Within r2SCAN meta-GGA, Co3Ta (P6_3/mmc, No. 194) is found to have a lattice constant a of 5.114 Å and a c-axis lattice parameter of 4.115 Å.
A (111)-oriented film of vanadium metal (about 8 Å thick) was studied in DFT (PBEsol), where its work function Φ equals 3.83 eV.
A Nb-on-Ti substitution (NbTi) in Al5RuTi (P4/mmm, No. 123) (1 in 4) was studied in r2SCAN-L (remark: doubtful: it includes the strain energy of another functional's geometry), where its energy of substitution equals 0.26 eV.
Within r2SCAN meta-GGA, Ge substituting for As (site 2 of 3) in In5PAs3Sb (C2) (1 in 9) is found to have an energy of substitution of 1.46 eV.
Within SOGGA, a W-on-Ge substitution (WGe) in tetragonal molybdenum digermanide (1 in 18) is found to have a near-Fermi-level density of states (DOS, window half-width ≈ 0.4 eV) of 0.370 states/eV per atom.
Neutral H at an interstitial site (H_{i}) in ZnCa4Ba (P4/mmm, No. 123) (24-atom cell, from the pure elements) was studied in r2SCAN+SOC (remark: doubtful: it includes the strain energy of another functional's geometry), where its formation energy E_f equals -0.84 eV.
Within r2SCAN meta-GGA, PuNa3O4 (Fmmm, No. 69) is found to have a calculated maximum gap around the Fermi energy of 0.325 eV and a calculated ε(lowest unoccupied) − ε(highest occupied) of 0.000 eV.
Within DFT (PBEsol), the (100) surface of CoPd2 (C2/m) (14.5 Å film) is found to have a net spin moment of 0.89 μB/atom.
a (001)-oriented titanium orthosilicate surface (P-42_1m, No. 113) (17.1 Å film) was studied in TASK, where its conduction band minimum below the vacuum level equals 2.48 eV.
Experimentally, bulk SnNi2Zr (Heusler, Fm-3m) has a band gap of 0 eV (a metal, no gap). a (110)-oriented full-Heusler SnNi2Zr surface (11.0 Å film) was studied in HSE06 hybrid DFT, where its calculated bandgap equals 0.00 eV.
Within DFT (PBEsol), a Ge-on-Al substitution (GeAl) (5-fold site) in Al6Pt4Ca (P-6m2, No. 187) (1 in 18) is found to have a near-Fermi-level density of states (DOS, window half-width ≈ 0.4 eV) of 0.366 states/eV per atom.
Mg3Zn3S4Se2 (Cm) was studied in HSE06 hybrid DFT, where its calculated maximum gap around the Fermi energy equals 3.295 eV and its calculated ε(lowest unoccupied) − ε(highest occupied) equals 3.295 eV.
Within r2SCAN meta-GGA, a (100)-oriented Al4Ca surface (I4/mmm, No. 139) (6.4 Å film) is found to have a near-Fermi-level density of states (DOS, window half-width ≈ 0.2 eV) of 0.477 states/eV per atom.
Within TM, strontium mononitride (C2/m, No. 12) (remark: doubtful: it includes the strain energy of another functional's geometry) is found to have a ΔE_f of -0.59 eV atom⁻¹.
A 2D sheet of VSCl (C2/m, No. 12) (2 layers) was studied in optPBE-vdW, where its largest local spin magnetic moment μ_spin equals 1.871 μ_B.
Within r2SCAN+rVV10, a (11-20)-oriented In2CuNi2 surface (P3m1, No. 156) (8.4 Å film) is found to have a work function Φ of 4.52 eV.
A Se-on-Te substitution (SeTe) (next to 3 Bi and 3 Sb) in BiSb3Te3 (C2/m, No. 12) (1 in 18) was studied in MS-B86bl (remark: doubtful: it includes the strain energy of another functional's geometry), where its energy of substitution equals -0.07 eV.
As measured, ZnO (P63mc) has an electron affinity of 4.5 eV. a (110)-oriented zinc monoxide surface (I4cm, No. 108) (13.5 Å film) was studied in r2SCAN meta-GGA, where its conduction band minimum below the vacuum level equals 4.44 eV.
Within HSE06 hybrid DFT, a neutral Si-on-C antisite (site 2 of 8) in TaSi7C8 (Cm) (32-atom cell, from the pure elements) (remark: doubtful: it includes the strain energy of another functional's geometry) is found to have a formation energy E_f of 3.97 eV.
Within PBEsol+SOC, Pt2Al3 (P-3m1) is found to have a near-Fermi-level density of states (DOS, window half-width ≈ 0.4 eV) of 0.185 states/eV per atom.
a (10-10)-oriented In3Ag2RhLa3 surface (P-62m, No. 189) (13.0 Å film) was studied in r2SCAN+SOC, where its near-Fermi-level density of states (DOS, window half-width ≈ 0.2 eV) equals 0.818 states/eV per atom.
A neutral Au monovacancy (VAu) in Zn3AuSr (I4mm, No. 107) (25-atom cell, from the pure elements) was studied in PET-MAD-S 1.6 (machine-learned potential), where its formation energy E_f equals 1.75 eV.
Within r2SCAN meta-GGA, neutral C at an interstitial site (C_{i}) in AlGa6Y (P4/mmm, No. 123) (64-atom cell, from the pure elements) (remark: doubtful) is found to have a formation energy E_f of 1.50 eV.
Within MACE-MPA-0 (machine-learned potential), Cu2AgCa2 (C2/c, No. 15) is found to have a lowest Γ-point phonon frequency excluding acoustic modes (imaginary reported as negative) of 69.09 cm-1.
A Ga-on-Al substitution (GaAl) in Al8CuPt2Rh (P422, No. 89) (1 in 16) was studied in MS1, where its near-Fermi-level density of states (DOS, window half-width ≈ 0.4 eV) equals 0.389 states/eV per atom.
Within DFT-LDA, a neutral Cl monovacancy (VCl) (site 1 of 2) in IrLiNa2Cl6 (R3, No. 146) (40-atom cell) is found to have a total spin moment m_s of the cell of 1 μ_B and a largest local spin magnetic moment μ_spin of 0.705 μ_B.
A Hf-on-Co substitution (HfCo) in L12-ordered Pt3Co (1 in 8) was studied in r2SCAN meta-GGA, where its lattice constant a equals 3.890 Å, its average distance from the dopant site to its 12 nearest neighbors equals 2.784 Å and its relative change in volume per atom equals 1.593 %.
SnInRh2 (I4/mmm, No. 139) was studied in MACE-MPA-0 (machine-learned potential) (remark: doubtful: it relaxed to a cell whose proportions differ from the given one's by over 8%), where its ΔE_f equals -0.39 eV atom⁻¹.
A Sc-on-Zr substitution (ScZr) (site 1 of 2) in GaCuZr (P-6m2, No. 187) (1 in 12) was studied in PET-OMat-S (machine-learned potential), where its energy of substitution equals -0.07 eV.
A neutral In monovacancy (VIn) (site 3 of 3) in GaIn5P4Sb2 (C222, No. 21) (24-atom cell, from the pure elements) was studied in HSE06 hybrid DFT (remark: doubtful: it includes the strain energy of another functional's geometry), where its formation energy E_f equals 4.26 eV.
A 2D sheet of NiFe2Te2 was studied in HSE06 hybrid DFT, where its largest local spin magnetic moment μ_spin equals 3.089 μ_B, its near-Fermi-level density of states (DOS, window half-width ≈ 0.4 eV) equals 0.314 states/eV per atom and its degree of spin polarisation around E_F equals -15.42 %.
CdNaRbO2 (C2/c, No. 15) was studied in HSE06 hybrid DFT, where its calculated bandgap equals 2.56 eV.